First-principles data

1. Cr₂CoB₂ (space group Cmmm): DFT-r2SCAN ρλ product along the least favorable axis 20.6 ×10⁻¹⁶ Ω m², current spin polarization -23 %
2. Ta₄CS₅ (space group C2/m): DFT-r2SCAN ρλ product along the least favorable axis 490 ×10⁻¹⁶ Ω m²
3. CaCu3P2 (space group C2/m): DFT-r2SCAN ρλ product along the least favorable axis 70.2 ×10⁻¹⁶ Ω m²
4. Sc₂Zr₃Ru₂ (space group C2/m): DFT-r2SCAN ρλ product along the least favorable axis 30.9 ×10⁻¹⁶ Ω m²
5. Mg₂Ir₄In₂B (space group I4/mmm): DFT-r2SCAN ρλ product along the least favorable axis 17.4 ×10⁻¹⁶ Ω m²
6. Ag₅Te₄ (space group P1̄): DFT-r2SCAN ρλ product along the least favorable axis 57.3 ×10⁻¹⁶ Ω m²
7. Hf (space group P6/mmm): DFT-r2SCAN ρλ product along the least favorable axis 18.5 ×10⁻¹⁶ Ω m²
8. Nb4C2SbP (space group P-6m2): DFT-r2SCAN ρλ product along the least favorable axis 13.5 ×10⁻¹⁶ Ω m²
9. Mg₂Zn (space group Pnma): DFT-r2SCAN ρλ product along the least favorable axis 11.6 ×10⁻¹⁶ Ω m²
10. La₃RhZn (space group C2/m): DFT-r2SCAN ρλ product along the least favorable axis 37.6 ×10⁻¹⁶ Ω m²
11. Nb₃Mn (space group Immm): DFT-r2SCAN ρλ product along the least favorable axis 15.0 ×10⁻¹⁶ Ω m²
12. Y2Pd2Ag (space group P4/mbm): DFT-r2SCAN ρλ product along the least favorable axis 18.3 ×10⁻¹⁶ Ω m²